Computed values

Al incorporated on the In sublattice next to Zn incorporated on the In sublattice in bixbyite In2O3 (charge 0, spin 1/2, on the In site with 6 O at a mean 2.18 Å and the In site with 6 O at a mean 2.19 Å, about C1 symmetry, nucleus: In with 6 O at 2.12 to 2.24 Å, 2.24 Å from the atom with the most spin) was studied in HSE06 (remark: a lower, rearranged state exists), where its e²Qq/h of ¹¹⁵In equals -162 MHz, its asymmetry parameter η equals 0.33, its Voronoi spin population of the atom equals -0.007 electrons, its site-projected net spin of s character (PAW sphere) equals -0.004 electrons and its atomic p spin population ρp (PAW sphere) equals -0.005 electrons.